First-principles data

We ran PET-MAD-S 1.6 (machine-learned potential) on Cd4 S3 Se1 (Cm, no. 8) and found that its volume per atom is 26.2 Å3/atom.
We ran PBEsol on CsCdInP2 (C2/m) and found that its volume per atom is 29.8 Å3/atom.
We ran MACE-MPA-0 (machine-learned potential) on Au1 Pt3 (Pm-3m, no. 221) and found that its volume per atom is 16.1 Å3/atom.
When Bi1 Pd2 (Cmc2$_{1}$, no. 36) is calculated with HISS, the volume per atom is 18.6 Å3/atom.
We ran SevenNet-0 (machine-learned potential) on Ni1 V1 (Cmmm, no. 65) and found that its volume per atom is 11.8 Å3/atom.
We ran HSE06+D3 on ZrSHCl (R3m) and found that its volume per atom is 17.1 Å3/atom.
When Cr1 Mo3 Nb2 (R-3m, no. 166) is calculated with PET-OMat-S (machine-learned potential), the volume per atom is 16.5 Å3/atom.
When Ag1 Sc1 Se2 (P2$_{1}$2$_{1}$2$_{1}$, no. 19) is calculated with PBEsol, the volume per atom is 21.3 Å3/atom.
When Cd1 Pd3 (P6$_{3}$/mmc, no. 194) is calculated with r2SCAN, the volume per atom is 15.9 Å3/atom.
We ran EAM (force field) on Cu1 Pt2 W1 (P4/mmm, no. 123) and found that its volume per atom is 14.7 Å3/atom.
When Ba1 Ga1 In3 Mg1 (P3m1, no. 156) is calculated with MACE-MPA-0 (machine-learned potential), the volume per atom is 28.1 Å3/atom.
We ran HSE06+D3 on Sn3ZnO4 (Amm2) and found that its volume per atom is 17.5 Å3/atom.
When As4 Bi2 Po6 Se3 (C2/m, no. 12) is calculated with r²SCAN+D3(BJ), the volume per atom is 30.5 Å3/atom.
We ran r2SCAN on Ge1 Hg2 P4 Sn1 (I-4, no. 82) and found that its volume per atom is 23.9 Å3/atom.
When Hf6 Hg1 Pb2 (P-62m, no. 189) is calculated with PET-OMAD-S (machine-learned potential) (remark: doubtful: it relaxed to a cell whose proportions differ from the given one's by over 8%), the volume per atom is 21.8 Å3/atom.
We ran PET-OMat-S (machine-learned potential) on Au1 Mg3 Pd1 (Cmcm, no. 63) and found that its volume per atom is 17.9 Å3/atom.
We ran B3LYP+SOC on Al2 P1 Sb1 (P-4m2, no. 115) and found that its volume per atom is 25.3 Å3/atom.
We ran PET-OMAD-S (machine-learned potential) on Cu8 Ir1 (I4/mmm, no. 139) and found that its volume per atom is 11.7 Å3/atom.
We ran PBEsol on Ga2 In4 P5 Sb1 (C2, no. 5) and found that its volume per atom is 24.9 Å3/atom.
We ran r2SCAN on Fe1 K2 O6 Ru1 (R3m, no. 160) and found that its volume per atom is 13.6 Å3/atom.
We ran r2SCAN on Mo1 Ru3 (P6$_{3}$/mmc, no. 194) and found that its volume per atom is 14.0 Å3/atom.
When Ni1 Pt6 Zn2 (Fmmm, no. 69) is calculated with PET-OMat-S (machine-learned potential), the volume per atom is 14.6 Å3/atom.
We ran LDA on Ga1 In1 S3 (Cc, no. 9) and found that its volume per atom is 22.4 Å3/atom.
We ran PBEsol on Sc3AlAs4S16 (I-4) and found that its volume per atom is 24.2 Å3/atom.